Simulation summary

## CpH adsorbed on bare Cu(111), molecularly adsorbed at 1.14 per nm²
r2SCAN+rVV10 results
shortest C(adsorbate)-Cu(surface) bond length: 2.19 Å
largest change in d(C–C) from the free to the adsorbed molecule: 0.053 Å